First-principles data

| crystal | space group | theory | remark | ΔH_mix relative to TiAu3 (I4/mmm) and TiAg3 (I4/mmm) [meV atom⁻¹] |
|---|---|---|---|---|
| Ti2AgAu5 | Cmmm | LDA | doubtful: it includes the strain energy of another functional's geometry | -32.73 |